We ran HSE06+D3 on Sb₄S₃Se₂Te (No. 156) (-1.5% [1-100] uniaxial strain) and found that its calculated smallest direct gap is 0.768 eV, its energy relative to the unstrained structure is 1.345 meV per atom and its stress along the uniaxial loading direction (positive for tension) is -1.081 GPa. We ran r²SCAN on Sb₄N₆S (No. 58) and found that its calculated smallest direct gap is 1.054 eV. We ran DD-r2SCANH on InAl₄P₄As (No. 82) (cell parameters taken from GaAl₄P₄As) and found that its calculated smallest direct gap is 2.922 eV. When Ca2GeS4 (P21/m) (+1.2% uniaxial strain along [001]) is calculated with revPBE0, the calculated smallest direct gap is 4.194 eV. When Cu₄Mg₂SiGeS₈ (No. 38) is calculated with HSE12s, the calculated smallest direct gap is 2.527 eV. When carbon dioxide-III is calculated with HSE06+D3, the calculated smallest direct gap is 8.760 eV and the orientationally averaged effective hole mass (harmonic average) is 2.993 mₑ. When CaBiAsO6 (P312) is calculated with r²SCAN, the calculated smallest direct gap is 2.330 eV. We ran DD-r2SCANH on AlB4N5 (I-4) (-3% uniaxial strain along [001]) and found that its calculated smallest direct gap is 7.307 eV. We ran vdW-DF3-opt1 on Cs2LiAgBr2Cl2 (Pmm2) and found that its calculated smallest direct gap is 3.052 eV. When magnesium phosphide (No. 12) (biaxially strained by -2.4% in the (001) plane) is calculated with HSE, the calculated smallest direct gap is 2.583 eV, the energy relative to the unstrained structure is 10.06 meV per atom and the average in-plane normal stress (+ tensile, − compressive) is -3.498 GPa. When unstrained Mg3P2 (Ia-3) is measured, the band gap is 1.6 eV (approximate value). When LaYGeN₂O₂ (No. 156) is calculated with HSE, the calculated smallest direct gap is 2.768 eV. When AgC2N3 (Pnma) (+2.4% biaxial strain in the (100) plane, other dimensions held) is calculated with HSE, the calculated smallest direct gap is 5.101 eV. We ran GAM on K₂Ga₂As₃ (No. 14) (+2.25% [100] uniaxial strain) and found that its calculated smallest direct gap is 1.097 eV. When MgSrO₄ (No. 12) (P = 12 GPa) is calculated with HSE, the calculated smallest direct gap is 4.604 eV. We ran SCAN on Ag₂PbSnO₄ (No. 187) and found that its calculated smallest direct gap is 0.638 eV. When C₆H₁₅N₃O₇ (No. 4) (P = 2 GPa) is calculated with HSE06+D3(BJ), the calculated smallest direct gap is 5.461 eV.